Simulation summary

Q: What does PET-OMat-S (machine-learned potential) give for RuAuAg2 (space group Pmm2)?
A: The lowest optical phonon frequency at Γ (imaginary shown as negative) is 62.03 cm^-1.

Task: estimate the PET-OMat-S+D3(BJ) (machine-learned potential) result for orthorhombic W2MoSi6 (space group #21) (at 5 GPa).
Answer: lowest optical phonon frequency at Γ (imaginary shown as negative) 151.9 cm^-1

Q: What does PET-OMat-S (machine-learned potential) give for SrMnPb2 (space group P4/nmm)?
A: The lowest optical phonon frequency at Γ (imaginary shown as negative) is 27.88 cm^-1.

Task: estimate the DFT-LDA result for In3Ga (space group Cmmm) (at 1 GPa).
Answer: lowest optical phonon frequency at Γ (imaginary shown as negative) 23.84 cm^-1

Task: estimate the SevenNet-0 (machine-learned potential) result for tetragonal SrNiMnAs2 (space group #119).
Answer: lowest optical phonon frequency at Γ (imaginary shown as negative) 68.02 cm^-1

Task: estimate the PET-OMat-S (machine-learned potential) result for tetragonal LaFeAl2O6 (space group #121) (remark: not the ground state).
Answer: lowest optical phonon frequency at Γ (imaginary shown as negative) -220.4 cm^-1

Task: estimate the PET-MAD-S 1.6 (machine-learned potential) result for cubic LiAg2Cd (space group #225).
Answer: lowest optical phonon frequency at Γ (imaginary shown as negative) 89.98 cm^-1

Task: estimate the DFT (PBE) result for rhombohedral PbSi4C5 (space group #160) (-3.6% biaxial strain in the (0001) plane).
Answer: lowest optical phonon frequency at Γ (imaginary shown as negative) 71.07 cm^-1

Q: What does PET-OMat-S (machine-learned potential) give for orthorhombic NiAuGe2 (space group #31)?
A: The lowest optical phonon frequency at Γ (imaginary shown as negative) is -54.68 cm^-1.

Q: What does SevenNet-l3i5 (machine-learned potential) give for monoclinic In5NAs4 (space group #8)?
A: The lowest optical phonon frequency at Γ (imaginary shown as negative) is 50.33 cm^-1.

Task: estimate the r2SCAN+D3(BJ)-ATM result for tetragonal YSi2TaO8 (space group #119).
Answer: lowest optical phonon frequency at Γ (imaginary shown as negative) 118.9 cm^-1

Q: What does MACE-MPA-0 (machine-learned potential) give for rhombohedral CuCdSn2O6 (space group #146)?
A: The lowest optical phonon frequency at Γ (imaginary shown as negative) is 100.8 cm^-1.